Calculated properties

Q: What does r2SCAN give for the neutral Cr vacancy (4-fold site) in Cr3LiO8 in Pnnm (48-site supercell) (remark: not the ground state)?
A: The largest on-site spin moment is 2.285 Bohr magnetons.

Task: estimate the PBEsol result for the (001) Ag2Mg surface in Cmcm (t_film = 9.5 Å).
Answer: electronic density of states near the Fermi level (within about 0.2 eV) 0.313 states/eV per atom

Q: What does r2SCAN give for Ag3O4Sb in P-43n?
A: The crystallographic density D_x is 6.863 g/cm^3, the average nearest-neighbor distance is 2.075 angstrom, the lattice parameter along the a axis is 6.270 angstrom and the mean nearest-neighbour (NN) distance of antimony for a coordination number of 4 is 1.905 angstrom.

Task: estimate the r2SCAN+D4 result for Br4Cd3Cl2 in P-1 (remark: doubtful).
Answer: orientationally averaged effective hole mass (harmonic average) 1.220 m_0

Task: estimate the LDA result for a neutral Ga interstitial in AsBiGa2 in R3m (28-atom cell, μ_i = μ_i(pure element)).
Answer: ΔE_f 1.31 eV

Q: What does B3LYP give for Al2BiO6Sc in R3?
A: The theoretical band gap is 4.63 eV.

Q: What does PBEsol give for Ge2Ir2PdPtSi2 in Pm?
A: The average volume per atom is 15.0 A^3/atom.

Task: estimate the r2SCAN result for a neutral Si vacancy (site 1 of 2) in SnSi3O8 in Cmmm (24-atom cell).
Answer: theoretical maximum bandgap in the neighbourhood of the Fermi energy 3.877 eV and theoretical gap between the highest occupied and lowest unoccupied levels 0.000 eV